Simulation summary

clean Si(100)-p(2×2) surface with asymmetric dimers, N atom (bonded to 2 C and Zr) of intact adsorbed ZrCp(NMe2)3, coverage 0.85 per nm²; HSE06 ΔSCF on r2SCAN+rVV10 geometries (remark: not checked against measurements; partly dissociated, with a bond stretched by over 18%); N 1s core-level binding-energy shift relative to N bonded to 2 C and Zr in gaseous ZrCp(NMe2)3, averaged over 3 such atoms 0.38 eV
wurtzite gallium(III) nitride, interstitial Ni (Ni$_{\mathrm{i}}$), charge 0, atom: N with 1 Ni at 1.87 Å and 3 Ga at 1.88 to 1.96 Å, 1.9 Å from the defect; HSE06 ΔSCF on r2SCAN geometries (remark: such values missed their lab check); N 1s core-electron binding energy shift (ΔCEBE) relative to the pristine lattice -0.50 eV